Task: estimate the r2SCAN meta-GGA result for F_O in a-InGaZnO$_4$ (cooling rate 3 K/ps) (charge +1, as a fluoride ion, with F bonded to Ga at 1.97 Å, Ga at 1.98 Å, In at 2.52 Å) (remark: a learned potential made the glass).
Answer: highest harmonic LVM wavenumber of the defect in a rigid host 368 cm⁻¹ and Bader partial charge on that fluorine -0.80 e